r2SCAN run on CSi₆Sn (Pm), (100) plane strained biaxially by -0.75% finished: unit-cell parameter a = 6.140 Å, lattice constant b = 3.649 Å, unit-cell edge length c = 6.551 Å, D_calc = 3.386 g/cc, average nearest-neighbor distance ⟨d_NN⟩ = 2.157 Å, shortest Sn–neighbor distance in the first coordination shell = 2.538 Å
r2SCAN run on CuRh₂Si (P4/mmm) finished: unit-cell parameter a = 2.876 Å, unit-cell edge length c = 6.095 Å, D_calc = 9.798 g/cc, average nearest-neighbor distance ⟨d_NN⟩ = 2.503 Å
r2SCAN run on FrNa2AsS4 (I-42m) finished: unit-cell parameter a = 7.238 Å, unit-cell edge length c = 8.912 Å, D_calc = 3.358 g/cc, average nearest-neighbor distance ⟨d_NN⟩ = 2.516 Å, shortest Na–neighbor distance in the first coordination shell = 2.850 Å, longest Na bond length in the first coordination shell = 2.850 Å
r2SCAN run on AlSb (P4₂/mnm), -1.5% uniaxial deformation along [110] finished: unit-cell parameter a = 7.496 Å, unit-cell edge length c = 4.399 Å, D_calc = 3.999 g/cc, average nearest-neighbor distance ⟨d_NN⟩ = 2.660 Å, shortest Al–neighbor distance in the first coordination shell = 2.657 Å, longest Al bond length in the first coordination shell = 2.692 Å [expt.: unstrained AlSb (F-43m): density = 4.18 g/cm³ (solid at its melting point)]